| Compound | System | Functional | Remark | Result |
|---|---|---|---|---|
| bilayer of HfSSe (S-Hf-Se from the bottom) on HfSSe (Se-Hf-S from the bottom) in AcB BaC stacking | stacking notation starts at the bottom, capitals mark anions | HSE06-D3(BJ) on r2SCAN+rVV10 geometries | not checked against measurements; sensitive to the layer spacing, which this method didn't relax | relative stacking energy, referenced to AcB CbA 87.32 meV per unit cell |
| bilayer of BiTeCl (Te-Bi-Cl from the bottom) on BiTeCl (Cl-Bi-Te from the bottom) midway between AcB CbA and AcB AcB stacking | stacking notation starts at the bottom, capitals mark anions | optB86b-vdW | not checked against measurements; sensitive to the choice of valence shells | relative stacking energy, referenced to AcB CbA 15.55 meV per unit cell; distance from the top atomic plane of the lower layer to the bottom atomic plane of the upper layer 3.339 angstrom |